compound & space group & case & method & remark & result \\
\hline
ordered Hf₀.₅Zr₀.₅O₂ & No. 7 & nearest-neighbor Hᵢ–Y_Zr pair, polar orthorhombic phase, Hf and Zr in alternate (001) planes, charge -1, spin 1/2, about C1 symmetry, nucleus: Y with 7 O at 2.15 to 2.36 Å and 1 H at 2.69 Å, part of the defect, 5.09 Å from the atom with the most spin & HSE06 & this charge is never the stable one & net spin on the atom (in its Voronoi cell) 0.003 electrons; net d spin on the atom (in its PAW sphere) 0.003 electrons \\
sinoite (disilicon dinitride oxide) & - & Ni_Si defect, charge -1, spin 3/2, about C1 symmetry, nucleus: Si with 1 O at 1.63 Å and 3 N at 1.69 to 1.73 Å, 3.05 Å from the atom with the most spin & PBEsol on HSE06 geometries & - & net spin on the atom (in its Voronoi cell) 0.014 electrons \\
alpha-alumina & No. 167 & nearest-neighbor Va_O–Ga_Al pair, charge -1, spin 1/2, about C1 symmetry, nucleus: Al with 5 O at 1.79 to 2.09 Å, 2.51 Å from the atom with the most spin & HSE06 & - & net spin on the atom (in its Voronoi cell) 0.137 electrons; net s spin on the atom (in its PAW sphere) 0.031 electrons; net p spin on the atom (in its PAW sphere) 0.034 electrons; net d spin on the atom (in its PAW sphere) 0.012 electrons \\
Ge (germanium) & - & nearest-neighbor Hᵢ–Sn_Ge pair, at the measured lattice, charge 0, spin 1/2, about C3v symmetry, nucleus: Ge with 1 H at 1.64 Å, 3 Ge at 2.45 Å and 1 Sn at 2.84 Å, 2.84 Å from the atom with the most spin & HSE06 & this charge is never the stable one; sensitive to the k-mesh & net spin on the atom (in its Voronoi cell) 0.029 electrons; net s spin on the atom (in its PAW sphere) -0.004 electrons; net p spin on the atom (in its PAW sphere) -0.028 electrons; net d spin on the atom (in its PAW sphere) 0.030 electrons \\
HfO₂ (hafnium oxide) & No. 29 & nearest-neighbor Hᵢ–Al_Hf pair, charge +1, spin 1/2, about C1 symmetry, nucleus: Hf with 7 O at 2.05 to 2.26 Å, 2.13 Å from the atom with the most spin & r2SCAN on HSE06 geometries & a lower, rearranged state exists; the electron may be partly the host's own & net spin on the atom (in its Voronoi cell) -0.007 electrons \\
zircon-type hafnium silicate & - & nearest-neighbor Va_Hf–P_Si pair, charge 0, spin 1/2, about C1 symmetry, nucleus: P with 4 O at 1.50 to 1.56 Å, part of the defect, 4.4 Å from the atom with the most spin & HSE06 & this charge is never the stable one & net spin on the atom (in its Voronoi cell) 0.000 electrons \\
4H-silicon carbide & - & nearest-neighbor Ti_Si–Ga_Si pair, 4H polytype, charge 0, spin 1/2, on the hexagonal site of Si and the quasi-cubic site of Si, about Cs symmetry, nucleus: Ti with 4 C at 1.97 to 2.01 Å, part of the defect, 3.7 Å from the atom with the most spin & PBEsol on HSE06 geometries & probably depends on the cell's size & net spin on the atom (in its Voronoi cell) 0.001 electrons \\
cubic diamond (carbon) & - & Li_C defect, charge +1, spin 1, about C3v symmetry, nucleus: C with 4 C at 1.52 to 1.56 Å and 1 Li at 2.06 Å, 1.52 Å from the atom with the most spin, mean of 3 alike & r2SCAN on HSE06 geometries & may be spin-contaminated & net spin on the atom (in its Voronoi cell) 0.004 electrons \\